Computed values

Li2PbMgP2O8 in P-3, No. 147 (uniaxially strained by -1.6% along [11-20]) was studied in GGA-PBE (remark: doubtful), where its electron effective mass equals 1.97 m₀.
Within GLLB-SC, HfSi4C5 in I-4, No. 82 is found to have an electron effective mass of 0.93 m₀.
Within r²SCAN+D3(BJ), GeHfO4 in P6_3mc, No. 186 is found to have an electron effective mass of 0.69 m₀.
Within LDA, ScAgBr4 in P2/m, No. 10 (remark: doubtful) is found to have an electron effective mass of 1.30 m₀.
PbSi4C5 in R3m, No. 160 was studied in GGA-PBE, where its electron effective mass equals 0.37 m₀.
YScAl2N4 in Pmm2, No. 25 (uniaxially strained by -1.5% along [100]) was studied in LDA, where its electron effective mass equals 0.33 m₀.
yttrium niobate (YNbO4) in I-4m2, No. 119 was studied in revTPSS (remark: doubtful), where its electron effective mass equals 0.45 m₀.
Within revPBE, Sn2Ge2SeTe3 in Cm, No. 8 (uniaxially strained by -1% along [001]) (remark: doubtful) is found to have an electron effective mass of 0.26 m₀.
Within GGA-PBE, GaP in R-3m (-1.6% biaxial strain in the (10-10) plane) (remark: doubtful) is found to have an electron effective mass of 0.26 m₀. Experimentally, unstrained GaP (F-43m) has an electron mass of 0.35 m_e (298 K).
InGa2AlO6 in Cm, No. 8 was studied in GGA-PBE, where its electron effective mass equals 0.25 m₀.
zinc metavanadate (ZnV2O6) in C2/m, No. 12 was studied in BLYP (remark: doubtful), where its electron effective mass equals 2.80 m₀.
Within GGA-PBE, NaLiIr2O4 in P2/m, No. 10 (+2.4% isotropic strain within the (010) plane) (remark: doubtful) is found to have an electron effective mass of 1.04 m₀.